First-principles data

We ran RPBE on rescaled r2SCAN geometries on the Ti-S pair (Ti on Mo's site and S on Mo's site) in Mo (space group Im-3m) (108-site supercell, 2.75 Å apart, on lattice sites 3.15 Å apart, sharing 4 host neighbours) (remark: the same calculation in r2SCAN missed its lab check on indium's pairs in Cu and Ag) and found that its binding energy of the complex (positive if association is favoured) is 0.079 eV.
When the Zr-Cl pair (Zr on Cu's site and Cl on Cu's site) in Cu (space group Fm-3m) (108-site supercell) is calculated with PBEsol on rescaled r2SCAN geometries (remark: the same calculation in r2SCAN missed its lab check on indium's pairs in Cu and Ag), the E_bind for the most energetically favourable geometry found (positive if bound) is 0.336 eV.
We ran RPBE on rescaled r2SCAN geometries on the Si-F pair (Si on Ru's site and F off-centre on a vacant Ru site) in Ru (space group P63/mmc) (96-site supercell, 3.23 Å apart, on lattice sites 2.65 Å apart, sharing no host neighbours, F beside 3 Ru) (remark: the same calculation in r2SCAN missed its lab check on indium's pairs in Cu and Ag; may include binding to the vacancy beside F; the interaction reaches far, so further shells and periodic images may matter) and found that its binding energy of the complex (positive if association is favoured) is 0.307 eV.
When a single Zr atom adsorbed on a free-standing 1H-MoS2 monolayer containing one substitutional Re at one Mo site is calculated with RPBE on r2SCAN+rVV10 geometries (remark: the same calculation in r2SCAN+rVV10 missed its lab check; a lower state that displaces an atom of the sheet isn't counted), the E_sheet + E_free atom − E_sheet+atom at the most stable site is 3.16 eV and the energy relative to an adatom on the pristine sheet at its deepest site is -0.64 eV.
We ran RPBE on rescaled r2SCAN geometries on the H-S pair (interstitial H and S off-centre on a vacant Al site) in Al (space group Fm-3m) (108-site supercell, 2.65 Å apart, sharing 2 host neighbours, H beside 4 Al, S beside 3 Al) (remark: not checked against measurements; may include binding to the vacancy beside S) and found that its binding energy of the complex (positive if association is favoured) is 0.124 eV.
We ran PBEsol on rescaled r2SCAN geometries on the Ti-C pair (Ti on Al's site and interstitial C) in RuAl (space group Pm-3m) (CsCl type structure, 108-site supercell, 1.98 Å apart, sharing no host neighbours, C beside 1 Al and 4 Ru) (remark: not checked against measurements) and found that its binding energy of the complex (positive if association is favoured) is 0.083 eV.
We ran HSE06-D3(BJ) on r2SCAN+rVV10 geometries on an isolated C atom on free-standing pristine single-layer 1H-MoS2 (remark: barely checked against measurements; a lower state that displaces an atom of the sheet isn't counted) and found that its BE at the most stable site (vs. gas-phase atom, positive if bound) is 3.00 eV.
When 1T-PtS2 monolayer, free-standing, with adjacent upper-face and lower-face S vacancies at minimum separation and one V atom is calculated with RPBE on r2SCAN+rVV10 geometries (remark: the same calculation in r2SCAN+rVV10 missed its lab check; the empty opening is metastable; a lower state that displaces an atom of the sheet isn't counted), the E_sheet + E_free atom − E_sheet+atom at the most stable site is 4.28 eV.
We ran rev-vdW-DF2 on r2SCAN+rVV10 geometries on Mg adatom on a free-standing GaSe monolayer containing a single top-layer Se vacancy (remark: the same calculation in r2SCAN+rVV10 missed its lab check; may not be converged; a lower state that displaces an atom of the sheet isn't counted) and found that its E_sheet + E_free atom − E_sheet+atom at the most stable site is 0.56 eV and its energy relative to an adatom on the pristine sheet at its deepest site is -0.36 eV.
We ran PBEsol on rescaled r2SCAN geometries on the C-O pair (C off-centre on a vacant Ni site and O off-centre on a vacant Ni site) in NiAl (space group Pm-3m) (CsCl type structure, 108-site supercell, 2.76 Å apart, on lattice sites 2.86 Å apart, sharing 2 host neighbours, C beside 1 Ni and 4 Al, O beside 4 Al and 1 Ni) (remark: not checked against measurements; the lone C has another site of nearly the same energy; may include binding to the vacancies beside the guests) and found that its binding energy of the complex (positive if association is favoured) is 0.362 eV.
When a single Se atom on free-standing monolayer 1H-MoS2 with O substituting one S in the top layer is calculated with RPBE-D3(0) on r2SCAN+rVV10 geometries (remark: barely checked against measurements), the BE at the most stable site (vs. gas-phase atom, positive if bound) is 1.49 eV and the deepest-site energy referenced to an adatom on the defect-free sheet is 0.03 eV.
We ran rev-vdW-DF2 on r2SCAN+rVV10 geometries on one Sc atom on free-standing pristine monolayer InSe (remark: the same calculation in r2SCAN+rVV10 missed its lab check; a lower state that displaces an atom of the sheet isn't counted) and found that its E_sheet + E_free atom − E_sheet+atom at the most stable site is 3.24 eV.
When single C atom on free-standing h-BN (monolayer), four-atom vacancy of one N and its three neighbours, 6 rim atoms → O is calculated with rev-vdW-DF2 on r2SCAN+rVV10 geometries (remark: barely checked against measurements; the atom pulls one of the sheet's from its place), the BE at the most stable site (vs. gas-phase atom, positive if bound) is 3.89 eV and the deepest-site energy referenced to an adatom on the defect-free sheet is -2.75 eV.
We ran RPBE-D3(0) on r2SCAN+rVV10 geometries on a single Br atom interacting with a perfect free-standing graphene monolayer (remark: barely checked against measurements; may not be converged) and found that its BE at the most stable site (vs. gas-phase atom, positive if bound) is 0.80 eV and its relative energy at the most stable site, ½ Br2 reference is 0.31 eV.
We ran r2SCAN+rVV10 on one Cl atom on free-standing graphene with a divacancy whose 4 rim atoms are replaced by N and O in turn (remark: barely checked against measurements) and found that its BE at the most stable site (vs. gas-phase atom, positive if bound) is 1.42 eV, its relative energy at the most stable site, ½ Cl2 reference is -0.13 eV and its deepest-site energy referenced to an adatom on the defect-free sheet is -0.54 eV.
When single Ca atom on freestanding 1H-WSe2 monolayer with two adjacent Se vacancies in the top Se layer is calculated with r2SCAN+rVV10 (remark: this method missed its lab check), the E_sheet + E_free atom − E_sheet+atom at the most stable site is 3.53 eV, the E_TS − E_free atom for penetration through the sheet is 1.57 eV, the energy change on moving one Ca atom from the bulk to its most stable site is -1.30 eV, the energy of the penetration transition state referenced to bulk Ca is 3.80 eV, the energy relative to an adatom on the pristine sheet at its deepest site is -2.56 eV and the energy difference between the penetration transition state and an adatom on the pristine sheet, positive if the transition state is higher is 2.54 eV.